DFT results

| formula | symmetry | case | theory | remark | result |
|---|---|---|---|---|---|
| wurtzite AlN | - | Y_Al center, charge 0, atom: Al with 4 N at 1.89 to 1.95 Å, 4.9 Å from the defect | r2SCAN ΔSCF | such values missed their lab check, which had only other elements | core-level Al 2p binding-energy shift (relative to the perfect crystal) 0.24 eV; initial-state part of the Al 2p shift (relative to the perfect crystal) 0.27 eV; final-state (screening) part of the Al 2p shift (relative to the perfect crystal) -0.03 eV |
| a-ZrO2 on a-Al2O3 | - | Al atom (bonded to 5 O at 1.81 to 1.98 Å; 5.6 Å into the amorphous Al2O3 from the interface) in a stack | r2SCAN ΔSCF on HSE06 geometries | atoms' shifts narrowly missed their lab check; one small model of the interface; the frozen core made Al's shifts 12% off in test molecules | core-level Al 2p binding-energy shift (relative to the mean line inside the amorphous Al2O3) -0.12 eV |
| Al2O3 film on the Al0.25Ga0.75N(0001) substrate | - | Al atom (bonded to 3 O at 1.69 to 1.72 Å; 2.1 Å from the defect's centre; 4.6 Å into the amorphous Al2O3 from the interface at the Ga face (0001) of Al0.25Ga0.75N) at an O vacancy (charge +2; 4.8 Å into the amorphous Al2O3 from the interface at the Ga face (0001) of Al0.25Ga0.75N) in a stack | HSE06 ΔSCF | atoms' shifts narrowly missed their lab check; one small model of the interface; the glass has partly ordered; includes a wider rearrangement of the stack; the frozen core made Al's shifts 12% off in test molecules; includes this model's interface dipole | core-level Al 2p binding-energy shift (relative to the mean line inside the Al0.25Ga0.75N without the defect) 3.13 eV |
| alpha-Al2O3 | R-3c | Ru_i center, charge +2, atom: Al with 6 O at 1.81 to 2.07 Å and 1 Ru at 2.27 Å, 2.3 Å from the defect | HSE06 ΔSCF on r2SCAN geometries | such values missed their lab check, which had only other elements | core-level Al 2p binding-energy shift (relative to the perfect crystal) 0.91 eV |
| a-Al2O3 on a-SiO2 | - | Al atom (bonded to 4 O at 1.74 to 1.82 Å; 4.7 Å from the defect's centre; 1.9 Å into the amorphous Al2O3 from the interface) at interstitial H (charge +1; 1.9 Å into the amorphous SiO2 from the interface) in a stack | r2SCAN ΔSCF on HSE06 geometries | atoms' shifts narrowly missed their lab check; one small model of the interface; the frozen core made Al's shifts 12% off in test molecules | core-level Al 2p binding-energy shift (relative to the mean line inside the amorphous Al2O3 without the defect) 0.68 eV |
| a-Al2O3 on a-InGaZn4O7 | - | Al atom (bonded to 4 O at 1.77 to 1.89 Å; 1.3 Å from the defect's centre; 2.1 Å into the amorphous Al2O3 from the interface) at an O vacancy with added 2 H (charge +2; 1.4 Å into the amorphous Al2O3 from the interface) in a stack | HSE06 ΔSCF | atoms' shifts narrowly missed their lab check; one small model of the interface; includes a wider rearrangement of the stack; the frozen core made Al's shifts 12% off in test molecules | core-level Al 2p binding-energy shift (relative to the mean line inside the amorphous Al2O3 without the defect) 1.16 eV |
| amorphous Al2O3 with an orthorhombic HfO2(100) overlayer | - | Al atom (bonded to 5 O at 1.80 to 1.90 Å; 4.0 Å into the amorphous Al2O3 from the interface) in a stack | r2SCAN ΔSCF on HSE06 geometries | atoms' shifts narrowly missed their lab check; one small model of the interface; the frozen core made Al's shifts 12% off in test molecules | core-level Al 2p binding-energy shift (relative to the mean line inside the amorphous Al2O3) -0.28 eV |
| Al2O3 film on the GaN(0001) substrate | - | Al atom (bonded to 4 O at 1.74 to 1.85 Å; 2.1 Å from the defect's centre; 4.1 Å into the amorphous Al2O3 from the interface at the Ga face (0001) of GaN) at an O vacancy (charge +2; 3.6 Å into the amorphous Al2O3 from the interface at the Ga face (0001) of GaN) in a stack | PBEsol ΔSCF on HSE06 geometries | atoms' shifts narrowly missed their lab check; one small model of the interface; the glass has partly ordered; includes a wider rearrangement of the stack; the frozen core made Al's shifts 12% off in test molecules | core-level Al 2p binding-energy shift (relative to the mean line inside the amorphous Al2O3 without the defect) 1.18 eV; initial-state part of the Al 2p shift (relative to the mean line inside the amorphous Al2O3 without the defect) 1.21 eV; final-state (screening) part of the Al 2p shift (relative to the mean line inside the amorphous Al2O3 without the defect) -0.03 eV |
| a-Al2O3 on a-InGa3Zn2O8 | - | Al atom (bonded to 5 O at 1.75 to 2.18 Å; 0.1 Å into the amorphous InGa3Zn2O8 from the interface) in a stack | HSE06 ΔSCF | atoms' shifts narrowly missed their lab check; one small model of the interface; the frozen core made Al's shifts 12% off in test molecules; includes this model's interface dipole | core-level Al 2p binding-energy shift (relative to the mean line inside the amorphous Al2O3) -0.45 eV |
| wurtzite GaN | P63mc | Al_Ga–N_i, charge -1, atom: Al with 5 N at 1.85 to 1.96 Å, part of the defect | PBEsol ΔSCF on r2SCAN geometries | such values missed their lab check, which had only other elements | core-level Al 2p binding-energy shift (relative to Al on Ga's site at charge 0) -0.71 eV |
| a-Al2O3/ZnO(11-20) | - | Al atom (bonded to 4 O at 1.77 to 1.81 Å; 5.6 Å into the amorphous Al2O3 from the interface) in a stack | PBEsol ΔSCF on HSE06 geometries | atoms' shifts narrowly missed their lab check; one small model of the interface; the frozen core made Al's shifts 12% off in test molecules | core-level Al 2p binding-energy shift (relative to the mean line inside the amorphous Al2O3) 0.34 eV; initial-state part of the Al 2p shift (relative to the mean line inside the amorphous Al2O3) 0.31 eV; final-state (screening) part of the Al 2p shift (relative to the mean line inside the amorphous Al2O3) 0.03 eV |
| a-Al2O3 on a-In3GaZn2O8 | - | Al atom (bonded to 5 O at 1.83 to 1.89 Å; 2.6 Å from the defect's centre; 4.9 Å into the amorphous Al2O3 from the interface) at interstitial H (charge +1; 4.1 Å into the amorphous Al2O3 from the interface) in a stack | r2SCAN ΔSCF on HSE06 geometries | atoms' shifts narrowly missed their lab check; one small model of the interface; includes a wider rearrangement of the stack; the frozen core made Al's shifts 12% off in test molecules | core-level Al 2p binding-energy shift (relative to the mean line inside the amorphous Al2O3 without the defect) 0.61 eV |